Computed values

[G0W0@ωB97X-D3(BJ)//ωB97X-D3(BJ)] gaseous ZrFCl3, name: trichlorofluorozirconium (remark: not checked against measurements): BE of occupied level 7 (levels counted from the highest, degeneracies grouped) = 24.9 eV, BE of occupied level 8 (levels counted from the highest, degeneracies grouped) = 35.7 eV, BE of occupied level 9 (levels counted from the highest, degeneracies grouped) = 39.3 eV